Calculations on MgBeSn<sub>2</sub>As<sub>4</sub> (No. 82) with Boltzmann equation in r²SCAN+rVV10 yield a fractional contribution of intermode tunnelling to κ<sub>ph</sub> at T = 300 K from the phonon Boltzmann equation in r2SCAN of 0.00 %, a highest-to-lowest directional ratio of lattice thermal conductivity κ<sub>l</sub> at 300 K obtained by solving the BTE with r2SCAN force constants of 1.10, a worst-direction phonon thermal conductivity k<sub>ph</sub> at 300 K (Boltzmann transport, r2SCAN) of 14.95 W/mK, a mean phonon Γ/ω at 300 K (r2SCAN BTE) of 0.60 %, a lattice thermal conductivity (κ<sub>xx</sub> + κ<sub>yy</sub> + κ<sub>zz</sub>)/3 at 300 K (r2SCAN, BTE) of 15.96 W/mK and an average lattice thermal conductivity at 300 K for a grain size of 20 nm (r2SCAN+rVV10) of 2.73 W/mK.